{"formula": "Ga2Al2Te3S3", "sg": "Cm", "xc": "vdW-DF-C09", "atomic volume [A^3/atom]": 24}
{"formula": "Co3Ir3MoTi", "sg": "P-4m2, No. 115", "xc": "r²SCAN", "atomic volume [A^3/atom]": 13}